First-principles data

1. boron-doped diamond (C) with [B] = 10^19.65 cm⁻³ grown at 1700 °C: VASP (PBEsol with hybrid band edges) (remark: an upper limit) decimal logarithm of the compensation charge density in cm⁻³ 12
2. WS2 containing 10^18.35 Ta atoms/cm³, grown at 900 °C and anion richness 0.1 (0 = anion-poor, 1 = anion-rich): our DFT code (r²SCAN) (remark: an upper limit) decimal logarithm of the compensation charge density in cm⁻³ 12
3. GaSb containing 10^19.6 Zn atoms/cm³, grown at 600 °C and anion richness 0.5 (0 = anion-poor, 1 = anion-rich): our DFT code (r²SCAN) (remark: an upper limit) decimal logarithm of the compensation charge density in cm⁻³ 12
4. MoSe2 with 40% MoS2, doped with 10^20.6 cm⁻³ Nb, grown at 1100 °C with anion share 0.65: VASP (PBEsol with hybrid band edges) (remark: an upper limit) decimal logarithm of the compensation charge density in cm⁻³ 12
5. SiGe:B (35% Ge, N_B = 10^20 cm⁻³, T_growth = 800 °C): VASP (PBEsol with hybrid band edges) (remark: an upper limit) decimal logarithm of the compensation charge density in cm⁻³ 12
6. SnSe grown at 290 °C and anion share 1 with Na and Pb doping concentrations of 10^18.63 and 10^19.4 cm⁻³: VASP (PBEsol with hybrid band edges) (remark: an upper limit) decimal logarithm of the compensation charge density in cm⁻³ 12
7. annealed B-doped Si (B content 10^19.88 cm⁻³, growth temperature 900 °C, hydrogen pressure during growth 10^−2.5 bar, annealing temperature 400 °C): HSE (25% exact exchange in Si, 33% in Ge) defect energies in mass action (remark: an upper limit) decimal logarithm of the compensation charge density in cm⁻³ 12
8. GaSb containing 10^18.82 Cd atoms/cm³, grown at 550 °C and anion richness 0.6 (0 = anion-poor, 1 = anion-rich): our DFT code (r²SCAN) (remark: an upper limit) decimal logarithm of the compensation charge density in cm⁻³ 12